Compound & Symmetry & Case & Functional & Remark & Result \\
\hline
methyl-functionalized amorphous SiO$_2$ (model of SiOCH) with 2.8 Si-CH$_3$/nm² and 1.4 OH/nm² & - & reaction Mo(CO)6 → Mo(CO)5* + CO, 1.45 nm² slab cell, gas phase at 10 Pa & transition-state theory on optB88-vdW//r2SCAN+rVV10 & r2SCAN+rVV10 missed its lab check on sticking probabilities; one patch of a glass that a learned potential made; the slab may have a lower form & Arrhenius activation energy at 250 °C, relative to the adsorbed state 1.29 eV; log10 of the rate constant from the adsorbed state in s⁻¹ at 250 °C 1.2; log10(k_−1/s⁻¹) for the reverse step at 250 °C 10.2; lg of the reactive collision probability at the surface at 250 °C -9.6 \\
ordered Hf$_{0.5}$Zr$_{0.5}$O$_2$ & Pc, no. 7 & tungsten-for-hafnium substitution (W$_\text{Hf}$), polar orthorhombic phase, Hf and Zr in alternate (001) planes, charge +2, atom: Hf with 7 O at 2.02 to 2.32 Å, 3.8 Å from the defect & r2SCAN meta-GGA & - & ground-state q$_{Bader}$(Hf) 2.66 e; Hf Bader charge variation ΔQ with respect to the perfect lattice 0.00 e \\
SiGe (F-43m) with Sb on 3.7% of the Ge sites (8.7×10²⁰ cm⁻³) & - & ordered alloy, periodic array of neutral dopants, at the undoped r2SCAN lattice, no spin-orbit coupling & LAK on r2SCAN geometries & the same calculation in HSE06 missed its lab check & computed energy gap change of the dopant-free host with an equal number of excess electrons in a homogeneous neutralizing background -0.004 eV; electron optical effective mass (undoped host, same electron concentration, jellium background) 0.385 m_e; unscreened free-carrier plasma energy of the undoped crystal with as many electrons and a uniform neutralising background 1.76 eV \\
solid Ru(C5H7O3)3 (C5H7O3 has SMILES COC(=O)C=C(C)[O-]) & - & molecular crystal, SG P$\bar{1}$, 2 f.u./primitive cell, hypothetical packing modeled on the Al analog & PBE0-D4//rev-vdW-DF2 & the same calculation in rev-vdW-DF2 missed its lab check on differences between like compounds & ΔE$_{sub}$ (static, no vibrations) 133.9 kJ mol⁻¹; heat of sublimation at 298 K (approximated as static energy − 2RT) 128.9 kJ mol⁻¹; D4 London dispersion contribution to the sublimation energy (no vibrations) 135.6 kJ mol⁻¹ \\
the aqueous cleavage of the Ti-N bond of Ti(OH)3-NHTi(OH)3 (a cluster model of the oxidised surface of a nitride of Ti) by water & - & 3 further explicit waters, in pure water, hydrolysis & ωB97M-V/SMD//B3LYP-D4 & this method missed its lab check; includes the metal's uptake of water; the metal may hold too few waters; forms with a further bridge, which can be much lower, were left out & Gibbs free energy of the reactant complex relative to the separated reactants at 25 °C -15.3 kJ mol⁻¹; Gibbs energy of activation Δ‡G from separated reactants (titanium–nitrogen bond cleavage, T = 25 °C) 3.3 kJ mol⁻¹; product-complex free energy at 25 °C, referenced to the free reactants -52.4 kJ mol⁻¹ \\
gas-phase dissociative electron attachment e⁻ + BiMe2 → BiMe⁻ + CH3 & - & - & ωB97M-V//ωB97X-D3(BJ) & not checked against measurements & E$_{th}$ (thermochemical, 0 K) 0.74 eV \\
hydroxylated wurtzite ZnO(0001), with 5.6 bridging OH per nm² & - & butanethiol adsorbed, 1.08 nm² cell & r2SCAN+rVV10 & includes a rearrangement of the surface; the polar slab has an unscreened field & adsorption-induced dipole moment per cell, positive if its positive end points away from the surface 0.10 e Å; ZPE correction to the adsorption energy 0.03 eV; harmonic entropy change of adsorption, ΔS$_{ads}$(250 °C, 1 bar) -175 J/(mol K) \\
the Ru adatom on Al/Ru-terminated Os2Al3-type Ru2Al3(112) & - & ideal cut, lowest-energy termination & DFT (PBEsol) & not checked against measurements; this ideal face wouldn't be stable in equilibrium; uses lower magnetic states in which it wasn't relaxed & effective formation energy at 300 °C relative to the stoichiometric bulk crystal 1.16 eV \\
sapphire (Al$_2$O$_3$) & - & phosphorus-for-oxygen substitution (P$_\text{O}$), spin magnetic moments of 1 and 0 μB in charge states +4 and +3, respectively & HSE06 hybrid DFT & it has rearranged away from the named sites; an unsure charge correction & (+3/+4) CTL above the VBM 2.99 eV; (+3/+4) CTL below the CBM 5.12 eV \\
the gas-phase dissociation Ga(vinyl)2⁺ → Ga(vinyl)⁺ + C2H3 & - & - & ωB97M-V//ωB97X-D3(BJ) & not checked against measurements & energy change on dissociation at 0 K 3.60 eV \\
Si DB backed by three Si atoms near the Si(001)/Si$_2$N$_2$O interface & - & 1.0 Å into the Si from interface 2, total charge 0, reaction: Si• + H2 → Si-H + H & LC-ωPBE & one path at one site in one model; the released atom ends up bonded, not free; an end point may not be fully relaxed; the path dips below its end; the same calculation in HSE06 missed its lab check & reverse energy barrier 0.84 eV; energy of reaction (final minus initial state) -0.02 eV \\
Mo1 Si2 & I4/mmm, no. 139 & copper in an interstitial position (Cu$_\text{i}$) & r2SCAN meta-GGA & not checked against measurements; may not be converged with the cell's size & dissolution energy of Cu, referenced to bulk Cu 3.09 eV \\
Mo(110) (clean surface) & - & Mo atom (in C10H24MoN3; bonded to 3 N, and to 2 Mo of the surface) of reacted Mo(NtBu)2(NMe2)2 (split into C10H24MoN3 (on Mo) and C2H6N (on Mo)), θ = 0.65 nm⁻² & RPBE ΔSCF on r2SCAN+rVV10 geometries & not checked against measurements; other products may be lower; less sure for a transition metal in a compound & core-level Mo 3d5/2 binding-energy shift (relative to Mo bonded to 4 N in gaseous Mo(NtBu)2(NMe2)2, after adding the adsorbate-free surface's work function) -2.15 eV \\
aqueous conversion of [Ni(H2NSO3)(H2O)5]⁺ (octahedral, triplet, ligand bound by 1 amide N) to [Ni(H2NSO3)(H2O)4]⁺ (octahedral, triplet, ligand bound by 1 amide N and 1 sulfuryl O) & - & balanced by liquid water; ligand, in any protonation state: sulfamate & r2SCAN-D4/SMD//B3LYP-D4 with no outer waters & not checked against measurements; a structure keeps a stray imaginary mode & standard Gibbs free energy change at 25 °C 17.9 kJ mol⁻¹ \\
bcc Nb & - & silver substitutional (Ag$_\text{Nb}$) & r2SCAN meta-GGA & the same calculation in PBEsol missed its lab check & defect relaxation volume -1.1 Å3; slope of the defect formation energy versus biaxial strain in the (110) plane (tensile positive) 5 meV/%; dE_f/dε (uniaxial stress ∥ [100], tensile ε > 0) 4 meV/% \\
wurtzite AlN with Ca on 12.5% of the cation sites and compensating vacancies on 4.17% of the N sites & - & stress-free, one quasi-random Al42Ca6N46 cell, single domain & DFT-LDA & the same calculation in r2SCAN+rVV10 missed its lab check & piezoelectric tensor component d$_{33}$ 10.4 pm/V; piezoelectric tensor component d$_{31}$ -4.4 pm/V; piezoelectric tensor component d$_{15}$ -4.9 pm/V; thin-film piezoelectric coefficient d33,f along c, substrate-clamped 6.90 pm/V \\
O4 Pd3 Sr1 & Pm$\bar{3}$n, no. 223 & r2SCAN-optimized geometry & LAK + Boltzmann transport with a constant mean free path & not checked against measurements; it has a gap, or nearly one, in some functional, so may be no metal & relative resistivity change in a transverse magnetic field (orbital effect, averaged over three axes, B times mean free path of 100 T nm) 4.4 %; relative resistivity change in a transverse magnetic field (orbital effect, averaged over three axes, B times mean free path of 1000 T nm) 140 %; longitudinal orbital MR (three-axis average, field × mean free path = 100 T nm) 1.5 %; longitudinal orbital MR (three-axis average, field × mean free path = 1000 T nm) 18 % \\
antipolar orthorhombic Pbca ZrO$_2$ with a lutetium cation fraction of 18.8% and a compensating oxygen-vacancy concentration of 4.69% of O sites & - & zero external stress, random alloy modelled by one Zr$_{26}$Lu$_6$O$_{61}$ SQS & DFT-LDA & not checked against measurements; a more distorted form of the stress-free antipolar phase is lower & minimum pseudocubic lattice parameter 5.059 Å; length of the middle pseudocubic axis 5.071 Å; longest cell edge in the pseudocubic setting 5.183 Å \\
clean monoclinic HfO$_2$($\bar{1}$11) slab & - & N atom (bonded to 2 C and Hf, and to Hf of the surface; N-C 1.47 Å, N-Hf 2.28 Å, N-surface Hf 2.29 Å) of intact adsorbed HfCp(NMe2)3, θ = 0.76 nm⁻² & r2SCAN ΔSCF on r2SCAN+rVV10 geometries & not checked against measurements & nitrogen 1s binding energy relative to that of N bonded to 2 C and one Hf in cyclopentadienyl tris(dimethylamino)hafnium vapour -0.01 eV; initial-state shift ΔE$_{init}$(N 1s) relative to N bonded to 2 C and Hf in a free CpHf(NMe2)3 molecule 1.02 eV; final-state contribution to the N 1s core-level shift relative to N bonded to 2 C and Hf in gas-phase HfCp(NMe2)3 -1.03 eV \\
gas-phase reaction InMe2(OiPr) → InMe2 + OiPr & - & - & a collision-limit estimate on ωB97M(2)//PBE0-D3(BJ) & not checked against measurements & upper limit of log10 k∞ (k∞ in s⁻¹) at 200 °C -19.0; upper limit of log10 k∞ (k∞ in s⁻¹) at 300 °C -12.3; upper limit of log10 k∞ (k∞ in s⁻¹) at 400 °C -7.6 \\
polar Pca2₁ ZrO$_2$ containing Y on 6.25% of cation sites together with compensating O-site vacancies on 1.56% of O sites & - & biaxially strained (+1%) (111) film, single Zr$_{30}$Y$_2$O$_{63}$ SQS, coherent polarization reversal by exchange of the polar and nonpolar spacer layers & r2SCAN meta-GGA & the same calculation in r2SCAN+rVV10 missed its lab check; real films switch at far lower fields & E$_c$ (intrinsic, max. path slope, forward) 6.4 MV/cm; intrinsic E$_c$ from the steepest slope of the path (backward) 4.7 MV/cm \\
amorphous In-Zn oxide (In:Zn = 1:3) & - & O atom (bonded to 1 In and 3 Zn; 3.14 Å from the defect) at an O vacancy holding one H (charge +1; as H on metal; the missing O was bonded to 4 Zn; nearest metals Zn at 1.7 Å, Zn at 2.0 Å, Zn at 2.4 Å, Zn at 2.6 Å and Zn at 3.4 Å) & LAK on r2SCAN geometries & such values missed their lab check; a learned potential made the glass; includes a lasting rearrangement of the glass & electric quadrupole coupling constant C_Q of the O-17 nucleus -0.98 MHz \\
phosphosilicate glass (P/Si molar ratio 0.125, simulated as Si$_{32}$P$_4$O$_{74}$) & - & one CH4 molecule, at the bottleneck of one simulation cell, within a ring of 7 Si, 2 P and 9 O, centered 1.8 Å from the nearest atom of the unperturbed glass, shortest contact H···O 2.02 Å & PBE0-D3(BJ) on r2SCAN+rVV10 geometries & not checked against measurements; the glass is a bond-switching model & permeation barrier (highest point on the lowest-barrier path through the glass, relative to the free gas) 1.69 eV; activation energy for diffusion, from the most stable site to the top of the easiest path through the glass 1.98 eV \\
gaseous Mo(Me-amd)3 & - & Me-amd: N,N'-dimethylacetamidinato & PBE0-D3(BJ) & - & molecular dipole moment 0.06 D; E$_{HOMO}$ -4.05 eV; computed HOMO–LUMO gap 3.72 eV; zero-point vibrational energy 1028.0 kJ mol⁻¹; absolute entropy at 298 K (standard state) 773 J/(mol K); harmonic wavenumber of the strongest infrared band 1596 1/cm \\